Calculated properties

diffusion of the Si vacancy along the coincidence interface of tetragonal WSi2(110) with N-terminated TiN(111), periodic interface cell with 4:9 surface cells, 0.2° between the lattices, TiN strain 1.2% × 0.4% by r2SCAN meta-GGA (remark: this method missed its lab check; an idealized interface) -> migration barrier in the easiest direction minus the bulk's, plus the segregation energy -0.27 eV